Simulation summary

a single Pd adatom at a B step (with a triangular microfacet) of Hf(0001)
functional: transition-state theory on PBEsol
remark: the same calculation in r2SCAN+rVV10 missed its lab check on barriers; the prefactor is assumed, and may be tenfold off
Γ_ex per path for step descent at 25 °C: 5.9 s⁻¹
Γ_ex per path for step descent at 100 °C: 1300 s⁻¹
Γ_ex per path for step descent at 250 °C: 560000 s⁻¹
Γ_ex per path for step descent at 400 °C: 1.7e+07 s⁻¹

a single Ni adatom at a close-packed step of Rh(100)
functional: transition-state theory on PBEsol
remark: the same calculation in r2SCAN+rVV10 missed its lab check on barriers; the prefactor is assumed, and may be tenfold off
Γ_ex per path for step descent at 25 °C: 1.9e-07 s⁻¹
Γ_ex per path for step descent at 100 °C: 0.0014 s⁻¹
Γ_ex per path for step descent at 250 °C: 36 s⁻¹
Γ_ex per path for step descent at 400 °C: 10000 s⁻¹

a single Mo adatom at an A step (with a square microfacet) of Pd(111)
functional: transition-state theory on r2SCAN+rVV10 with PBEsol's prefactor
remark: this method missed its lab check on barriers; the adatom is metastable, as it's lower once it enters or rearranges the surface; functionals disagree on its spin; the slab's magnetism may be an artefact; the prefactor is assumed, and may be tenfold off; only a scale, as the barrier is under 3 kT
Γ_ex per path for step descent at 400 °C: 2.7e+11 s⁻¹

single chromium adatom at a close-packed step of Pt(100)
functional: transition-state theory on PBEsol with r2SCAN+rVV10's prefactor
remark: the same calculation in r2SCAN+rVV10 missed its lab check on barriers; the prefactor is assumed, and may be tenfold off
Γ_ex per path for step descent at 25 °C: 7400 s⁻¹
Γ_ex per path for step descent at 100 °C: 440000 s⁻¹
Γ_ex per path for step descent at 250 °C: 4.7e+07 s⁻¹
Γ_ex per path for step descent at 400 °C: 6.3e+08 s⁻¹

a single Sn adatom at a B step (with a triangular microfacet) of Cu(111)
functional: transition-state theory on PBEsol with r2SCAN+rVV10's prefactor
remark: the same calculation in r2SCAN+rVV10 missed its lab check on barriers; the prefactor is assumed, and may be tenfold off; only a scale, as the barrier is under 3 kT
Γ_ex per path for step descent at 250 °C: 1.3e+11 s⁻¹
Γ_ex per path for step descent at 400 °C: 2.1e+11 s⁻¹

single zirconium adatom at a close-packed step of Nb(110)
functional: transition-state theory on PBEsol
remark: the same calculation in r2SCAN+rVV10 missed its lab check on barriers; the prefactor is assumed, and may be tenfold off
Γ_ex per path for step descent at 25 °C: 1900 s⁻¹
Γ_ex per path for step descent at 100 °C: 120000 s⁻¹
Γ_ex per path for step descent at 250 °C: 1.5e+07 s⁻¹
Γ_ex per path for step descent at 400 °C: 2.1e+08 s⁻¹

a single Pt adatom at a close-packed step of Au(100)
functional: transition-state theory on PBEsol with r2SCAN+rVV10's prefactor
remark: the same calculation in r2SCAN+rVV10 missed its lab check on barriers; the adatom is metastable, as it's lower once it enters or rearranges the surface; the prefactor is assumed, and may be tenfold off
Γ_ex per path for step descent at 25 °C: 1e+06 s⁻¹
Γ_ex per path for step descent at 100 °C: 2e+07 s⁻¹
Γ_ex per path for step descent at 250 °C: 5.6e+08 s⁻¹
Γ_ex per path for step descent at 400 °C: 3.6e+09 s⁻¹

single bismuth adatom at a close-packed step of Ni(100)
functional: transition-state theory on RPBE
remark: the same calculation in r2SCAN+rVV10 missed its lab check on barriers; the prefactor is assumed, and may be tenfold off
Γ_ex per path for step descent at 25 °C: 0.00070 s⁻¹
Γ_ex per path for step descent at 100 °C: 0.85 s⁻¹
Γ_ex per path for step descent at 250 °C: 2800 s⁻¹
Γ_ex per path for step descent at 400 °C: 250000 s⁻¹

single aluminum adatom at a close-packed step of V(110)
functional: transition-state theory on PBEsol
remark: the same calculation in r2SCAN+rVV10 missed its lab check on barriers; the prefactor is assumed, and may be tenfold off
Γ_ex per path for step descent at 25 °C: 2.5e+09 s⁻¹
Γ_ex per path for step descent at 100 °C: 1e+10 s⁻¹
Γ_ex per path for step descent at 250 °C: 4.9e+10 s⁻¹
Γ_ex per path for step descent at 400 °C: 1.2e+11 s⁻¹